Computed values

At the SevenNet-0 (machine-learned potential) level, tetragonal Cu<sub>2</sub>Fe<sub>4</sub>NiPt<sub>5</sub> in I4/mmm, No. 139 shows an enthalpy of formation of -0.1 eV atom⁻¹.
At the BEEF-vdW level, Fe7Pt6 in R-3m (remark: doubtful: it includes the strain energy of another functional's geometry) shows an enthalpy of formation of -0.1 eV atom⁻¹.